Q: What does DFT (r2SCAN) give for the Ga–Ti complex (Ga_Hf–Ti_Hf) in hafnium zirconate [Pc, No. 7] (ordered alloy, lowest-energy configuration for each charge state) (remark: the pair may not be bound; its two charges lie on unlike sites or axes; not checked against measurements)?
A: The transition level above valence band (-1/-2) is 3.52 eV, the pressure coefficient of the transition level's height above the valence band (-1/-2) is 18 meV/GPa and the pressure coefficient of the transition level's depth below the conduction band (-1/-2) is -5 meV/GPa.

Task: estimate the hybrid DFT (HSE06) result for an In-on-Ti substitution in rhombohedral barium titanium oxide [R3m, No. 160] (remark: the host's gap is unsure; set by a bond between the host's own atoms, which hardly bind the guest; not checked against measurements).
Answer: transition level above valence band (+1/-1) 0.64 eV and transition level below conduction band (+1/-1) 3.52 eV